compound	case	method	remark	result
In-Ga-Zn oxide (amorphous, 1:2:1 metal atomic ratio)	O atom (bonded to 3 Ga; 3.31 Å from the defect) at an O vacancy with one H 2.3 Å away (charge -1; as H on metal; the missing O was bonded to 1 In, 2 Ga and 1 Zn; the metals nearest to the vacant site are Ga at 1.6 Å, In at 1.7 Å, Ga at 2.5 Å, Zn at 2.6 Å and In at 3.7 Å)	LAK on r2SCAN geometries	such values missed their lab check; a learned potential made the glass; metals trap two of the electrons, and in HSE06 such forms are almost never as stable as charge +1	¹⁷O QCC (C_Q) 4.94 MHz
few-layer InSe (N = 3) with layer sequence AbbA–CaaC–AbbA	sites lettered from the bottom, anions in capitals	rev-vdW-DF2	not checked against measurements; sensitive to the choice of valence shells	interlayer binding energy per unit area per interface 15.86 meV/Å²